Computed values

When SrGe₂P₂ (space group R3̄m) is calculated with r²SCAN+rVV10, the near-Fermi-level density of states (DOS, window half-width ≈ 0.4 eV) is 0.086 states/eV per atom. When a neutral Ag-on-In antisite in YScAgIn (space group F-43m) (32-atom cell, from the pure elements) is calculated with DFT (PBEsol), the formation enthalpy is 0.60 eV. We ran DFT (r2SCAN) on Fe at the Nb position in B1 niobium monocarbide (1 in every 27 substituted) (remark: doubtful) and found that its ΔE_sub is 2.92 eV. We ran OFR2 on Fe₃Pt₄Ni₂ (space group C2/m) and found that its net magnetization is 1.32 μB/atom. When the (11-20) surface of NaO (space group P63/mmc) (9.2 Å film) is calculated with HISS, the computed E_g^dir is 3.835 eV. We ran BEEF-vdW on a neutral Cu-on-Al antisite (next to 3 Cu) in Y₃CuAl₃ (space group P1̄) (28 atoms per supercell) and found that its near-Fermi-level density of states (DOS, window half-width ≈ 0.4 eV) is 0.886 states/eV per atom. We ran r²SCAN+rVV10 on a 2D form of NiV₂F₁₂ (space group P1̄) (2-layer-thick film) (remark: doubtful) and found that its orientationally averaged effective hole mass (harmonic average) is 8.246 m₀. When Sc₃NbO (space group R3̄m) is calculated with PBEsol+DMFT, the largest persistent d-electron local moment in the paramagnet is 0.423 μ_B and the largest instantaneous d-shell magnetic moment is 1.877 μ_B. We ran WC on a (110) surface slab of TiTaWAl (approx. thickness 12 Å, Ag instead of the outermost Al) and found that its computed band-gap energy is 0.00 eV. We ran PBEsol+DMFT on Co at the Rh position in BiRhF₆ (space group R3̄) (1 in every 4 substituted) (remark: doubtful: the run may have ended in a false, metastable or unconverged electronic or spin state) and found that its largest persistent d-electron local moment in the paramagnet is 2.849 μ_B and its largest instantaneous d-shell magnetic moment is 2.873 μ_B. When RuCo₂ (space group Immm) is calculated with DFT (r2SCAN), the volume is 11.2 Å³ per atom. When Al at the Sc position (site 1 of 2) in Y₃ScO₆ (space group R3̄) (1 in every 4 substituted) is calculated with hybrid DFT (HSE06), the computed largest energy gap near the Fermi level is 6.195 eV and the computed occupied-unoccupied gap is 6.195 eV.